First-principles data

PET-MAD, in a cluster expansion on structures that the potential relaxed and DFT didn't run on Ta2Hf3Ge3 (space group #193), pair: Hf Ta (remark: or higher) finished: temperature of full disorder by a learned potential's cluster expansion = 4000 K
r²SCAN+rVV10 with HSE06 band edges run on F-43m GaSb(111)B on R-3c Ga2O3(0001), fit 2 finished: valence offset (film less substrate) = 3.24 eV, conduction offset (film less substrate) = -0.778 eV
r²SCAN+rVV10 run on PrOCl(001) covered by Nb2AlC(0001) finished: shortest distance across = 2.55 Å, interface dipole = 1.09 eV
HSE06+SOC run on In0.0625Al0.625Ga0.3125N/GaN on GaN(0001) (remark: this method failed a lab check: barrier for holes) finished: hole barrier from the first layer into the second = -0.430 eV
r²SCAN+rVV10 with HSE06 band edges run on PtCoO2(01-12)/Cu2MgSiS4(110) interface (remark: this method failed a lab check: a barrier's change between two metals on one substrate) finished: electron barrier = 1.75 eV, hole barrier = 1.35 eV
DFT-r2SCAN run on Zn3BeSe4 (space group P-43m) finished: net magnetic moment = 0.00 μB per atom
DFT-HSE06 run on zinc-blende InP (space group #216) finished: calculated band gap = 1.42 eV [measured: band gap = 1.35 eV (cubic (-43m))]
r²SCAN+rVV10 run on InOCl/PtSTe vdW heterojunction finished: binding energy = 10.6 meV/Å², spacing = 3.61 Å, interface dipole = 0.0421 eV
r²SCAN+rVV10 with HSE06 band edges run on R-3m CuRhO2(10-14) on P42/mnm SnO2(110) finished: valence offset (film less substrate) = 2.47 eV, conduction offset (film less substrate) = 1.91 eV
r²SCAN+rVV10 run on CaMg2As2(0001) covered by AlB2-type YSi2(10-11), lattice match 2 finished: shortest distance across = 2.55 Å, interface dipole = 0.832 eV
r²SCAN+rVV10 run on Cr(110) on ZrO2(101) (tetragonal zirconia structure) finished: spacing = 1.35 Å
r²SCAN+rVV10 run on W(110) on ZnO(11−20) (remark: this method failed a lab check: a work of adhesion's change between two substrates) finished: work of separation = 2.48 J/m², work of adhesion (at most twice the metal's surface energy) = 2.48 J/m², contact angle = 112 degrees